{"compound": "exit-channel complex of the gas-phase HfF4 + SiCl(CH3)3 → HfClF3 + SiF(CH3)3 ligand exchange", "system": "in the singlet electronic state", "method": "ωB97X-D3(BJ)", "length of the Hf–F bond that is cleaved in the reaction [Å]": 2.29, "Mayer bond order (MBO) of the Hf–F bond cleaved during the reaction": 0.24, "length of the Si–Cl bond that is cleaved in the reaction [Å]": 3.79, "Mayer bond order (MBO) of the Si–Cl bond cleaved during the reaction": 0.00, "distance between the Hf and Cl atoms that become bonded in the reaction [Å]": 2.38, "Mayer bond order of the Hf–Cl bond formed in the reaction": 0.98}